Simulation summary

formula	system	method	remark	relative contribution of the named vibration to the band [%]
a-SiO<sub>2</sub> surface at a coverage of 4.1 OH/nm²	band of the scissor of CH2 bonded to C and N (mixed with the antisymmetric deformation of CH3 bonded to N; antisymmetric deformation of CH3 bonded to C; the lower in wavenumber of 2 such; one mode per cell) at the reacting site after the step O-H* + Hf(NEtMe)4 → O-Hf(NEtMe)3* + HNEtMe, supercell cross-section 1.5 nm²	r2SCAN+rVV10	one small patch, and a learned potential made the glass; the product may have lower forms	32
hydroxylated m-HfO<sub>2</sub>(-111) with 2.3 terminal and 2.3 bridging OH groups per nm²	band of the skeletal bend at Hf bonded to F and six O (mixed with the skeletal bend at W bonded to five F and two O; Hf-O stretch of OH bonded to two Hf; the 3rd highest in wavenumber of 4 such; 2 modes per cell) at the reacting site after the step O-H* + WF6 → O-WF5* + HF, supercell cross-section 1.3 nm²	r2SCAN+rVV10	the product may have lower forms; less sure, as it couples to atoms that were held	34
β-Si3N4(0001) with 6.0 NH2 and 6.0 NH per nm²	band of the skeletal bend at Mo bonded to five C and N (mixed with the skeletal bend at C bonded to Mo and O; 2 modes per cell) at the reacting site after the step Mo(CO)6 → Mo(CO)5* + CO, 1.5 nm² cell	r2SCAN+rVV10	the product may have lower forms	36
bare Si(001)-2×1	band of the twist of SiH2 bonded to Ge and Si (mixed with the wag of SiH2 bonded to Ge and Si; one mode per cell) at the reacting site after the step Si2H6(g) → Si2H5* + H* (at the two atoms of one dimer (bare Si and bare Ge)), supercell cross-section 2.4 nm²	r2SCAN+rVV10	the product may have lower forms	44